First-principles data

[DFT-r2SCAN] UAuGe in P6_3/mmc, hexagonal: interband imaginary permittivity ε″ at 0.5 eV = 38, interband imaginary permittivity ε″ at 0.75 eV = 20, interband imaginary permittivity ε″ at 1 eV = 21, interband imaginary permittivity ε″ at 1.25 eV = 23, interband imaginary permittivity ε″ at 1.5 eV = 25, interband imaginary permittivity ε″ at 2 eV = 22
[DFT-HSE06] beta-UO2(SO4) in P2_1/c, monoclinic: computed VBM–CBM gap = 4.17 eV
[r2SCAN+U+rVV10] TlSn2VBr8 in P-1, triclinic: VB effective density of states at 300 K = 1.5e+20 cm^-3, VB1–VB2 splitting in the spin channel of the VBM = 0.13 eV, energy offset to the valence-band maximum of the other spin channel = 0.08 eV
[DFT-r2SCAN] Li2Zr2Ni2GaAl in P-4m2, tetragonal: number of electrons in occupied 4p states per Ga atom = 2.8, DOS-weighted average of E − E_VBM over occupied Ga 4p states = -1.94 eV, number of electrons in occupied 3p states per Al atom = 2.8, DOS-weighted average of E − E_VBM over occupied Al 3p states = -1.86 eV
[DFT-r2SCAN] ScCoCuAl in F-43m, cubic: Sc 3d PDOS at EF (states/eV/Sc atom) = 0.64, Co 3d PDOS at EF (states/eV/Co atom) = 0.39, Cu 3d PDOS at EF (states/eV/Cu atom) = 0.13, Al 3p PDOS at EF (states/eV/Al atom) = 0.35
[DFT-r2SCAN] Ca2La3Mg2 in Cmmm, orthorhombic: g(EF) = 1.06 per eV per atom
[DFT-r2SCAN] TmPdAl in Pnma, orthorhombic: absolute value of the nuclear quadrupole coupling constant of aluminum = 4.36 MHz, maximum aluminum nuclear quadrupole resonance (NQR) frequency = 1.18 MHz
[r2SCAN+U] Ca3NiMnO6 in R-3c, rhombohedral: VB effective density of states at 300 K = 4.5e+20 cm^-3, VB1–VB2 splitting in the spin channel of the VBM = 0.00 eV, energy offset to the valence-band maximum of the other spin channel = 0.03 eV